{"compound": "orthorhombic LiPb2Br6", "space_group": "Pnnm", "method": "r²SCAN+rVV10", "interband ε2 (3 eV)": 0.85, "interband ε2 (5 eV)": 5.6}
{"compound": "orthorhombic ScTi3N4", "space_group": "Cmmm", "method": "r²SCAN", "interband ε2 (3 eV)": 2.7, "interband ε2 (5 eV)": 8.3}